Simulation summary

formula & space group & theory & average volume per atom [Å^3/atom] \\
\hline
NiZnAs & F-43m & r2SCAN & 15 \\
Lu3ZrRu4 & C2/m & MACE-MPA-0 (machine-learned potential) & 18 \\